DFT results

We ran LAK on P substituting for Se (next to 2 Hf and 1 Pt) in HfPtS2Se2 (Pm) (1 in 8) (remark: doubtful: it includes the strain energy of another functional's geometry) and found that its energy of substitution is 1.99 eV.
When NiAs-type VP(11-20) (12.4 Å slab) is calculated with PET-OMAD-S (machine-learned potential), the surface energy γ is 2.15 J/m2.
We ran MACE-MPA-0 (machine-learned potential) on ordered Ta0.5Nb0.5C (No. 187) and found that its arithmetic mean of the Voigt and Reuss shear moduli is 82.27 GPa, its E_Hill is 226.4 GPa, its elastic modulus C11 is 447.5 GPa, its elastic modulus C12 is 221.9 GPa, its elastic modulus C13 is 202.0 GPa and its elastic modulus C33 is 604.0 GPa.
When N-site P in TiN (1 out of 16) is calculated with MACE-MPA-0 (machine-learned potential), the energy of substitution is 2.61 eV.
When CsRbAgInCl6 (F-43m) is calculated with PBE, the arithmetic mean of the Voigt and Reuss shear moduli is 8.78 GPa, the E_Hill is 23.65 GPa, the frequency of the highest optical mode at Γ in the computed cell is 261.4 1/cm, the Hill-averaged Poisson ratio is 0.346, the longitudinal sound speed in the polycrystalline material is 3.200 km s⁻¹ and the vt (polycrystal) is 1.552 km s⁻¹.
We ran PET-OMat-S (machine-learned potential) on a neutral vacant Cd site (next to 4 Se) in Cd3SSe2 (No. 119) (30-atom simulation cell, with respect to the elemental phases) and found that its energy of formation is 3.36 eV.
We ran PBEsol on In-site Hg in ordered In0.5Ga0.5N (No. 156) (1 out of 9) (remark: doubtful: the moment doesn't fit the electron count, so bands are partly filled on this k-mesh) and found that its calculated E_gap (HOMO-LUMO) is 0.000 eV.
We ran PBEsol on Ti-site Nb in C54 TiSi2 (No. 70) (1 out of 12) and found that its near-Fermi-level density of states (DOS, window half-width ≈ 0.4 eV) is 0.334 states/eV per atom.
When NiFe(11-20) (No. 187) (3.7 Å slab) is calculated with PBEsol, the total magnetic moment per atom is 1.84 Bohr magnetons per atom.
When the (010) surface of GeSi4C (Cm) (7.2 Å film) is calculated with PET-MAD-S 1.6 (machine-learned potential), the surface energy γ is 1.40 J/m2.
As measured, CdSnO3 (R-3) has a band gap of 3.07 eV (ilmenite). When rhombohedral CdSnO3 is calculated with PBEsol, the calculated Eg is 1.12 eV.
We ran PET-OMat-S (machine-learned potential) on a neutral vacant Sn site in TiSn3S7Te (No. 160) (24-atom simulation cell, with respect to the elemental phases) and found that its energy of formation is 2.11 eV.